First-principles data

r²SCAN run on Sc3TiGa4 (Pmma) finished: magnetic moment = 0.2 Bohr magnetons per atom
r²SCAN+rVV10 run on CsMnS3 (P-1) finished: magnetic moment = 0.6 Bohr magnetons per atom
r²SCAN+rVV10 run on Sr2Rh2Br (P6_3/mmc) finished: magnetic moment = 0.0 Bohr magnetons per atom
r²SCAN+U run on K2NaCrF6 (Fm-3m) finished: magnetic moment = 0.3 Bohr magnetons per atom
r²SCAN run on TaSBr (F-43m) finished: magnetic moment = 0.2 Bohr magnetons per atom
r²SCAN+U run on Ra3MnTa2O9 (P-3m1) finished: magnetic moment = 0.0 Bohr magnetons per atom
r²SCAN run on BaSr2Y2Cu2PtO10 (Cm) finished: magnetic moment = 0.0 Bohr magnetons per atom
r²SCAN+U run on NaBaUCl6 (P-31c) finished: magnetic moment = 0.3 Bohr magnetons per atom
r²SCAN+rVV10 run on Ba2FeS3 (Pnma) finished: magnetic moment = 0.0 Bohr magnetons per atom
r²SCAN run on MnGa4Al (I4/mcm) finished: magnetic moment = 0.0 Bohr magnetons per atom
r²SCAN run on Zr6Ga2Al (P-62m) finished: magnetic moment = 0.0 Bohr magnetons per atom
r²SCAN+rVV10 run on CsZn2PuBr8 (R-3) finished: magnetic moment = 0.4 Bohr magnetons per atom